{"formula": "delta-MoC", "xc": "LDA", "bulk elastic modulus [GPa]": 375}
{"formula": "Pt6TaGe", "sg": "P4/mmm", "xc": "PET-MAD-S 1.6 (machine-learned potential)", "bulk elastic modulus [GPa]": 186}
{"formula": "CoPdHf", "sg": "I4mm", "xc": "r2SCAN", "bulk elastic modulus [GPa]": 159}
{"formula": "SrHOI", "sg": "C2/m", "xc": "SevenNet-l3i5 (machine-learned potential)", "bulk elastic modulus [GPa]": 21}
{"formula": "Al9Ag2Cu4", "sg": "C2/m", "xc": "PET-MAD-S 1.6 (machine-learned potential)", "bulk elastic modulus [GPa]": 98}
{"formula": "TaCrMo2N4", "sg": "P-3m1", "case": "constrained to the Mo2CrRuN4 lattice", "xc": "PBEsol", "bulk elastic modulus [GPa]": 415}
{"formula": "D022 Al3Zr", "xc": "r2SCAN", "bulk elastic modulus [GPa]": 110}
{"formula": "Ta6Te", "sg": "C2/c", "xc": "PBEsol", "bulk elastic modulus [GPa]": 154}
{"formula": "CuAuS", "sg": "Cmcm", "xc": "r2SCAN", "bulk elastic modulus [GPa]": 65}
{"formula": "Rh8W3Mo", "sg": "P-1", "xc": "PBEsol", "bulk elastic modulus [GPa]": 315}
{"formula": "CdSb2", "sg": "P-3m1", "xc": "r2SCAN", "bulk elastic modulus [GPa]": 44}
{"formula": "SnZnCu2Se2Te2", "sg": "P1", "case": "50% unlike-species pairs, P1 ordering", "xc": "PET-OMat-S (machine-learned potential)", "bulk elastic modulus [GPa]": 48}
{"formula": "PtNb", "sg": "P4/nmm", "xc": "PBEsol", "bulk elastic modulus [GPa]": 235}
{"formula": "AuCuK2C4", "sg": "P4/mmm", "case": "constrained to the Rb2CuAuC4 lattice", "xc": "PBEsol", "bulk elastic modulus [GPa]": 28}
{"formula": "Ni2AgCu2", "sg": "I4mm", "xc": "EAM (force field)", "bulk elastic modulus [GPa]": 115}
{"formula": "PbAgLa2", "sg": "Fm-3m", "xc": "PBEsol", "bulk elastic modulus [GPa]": 56}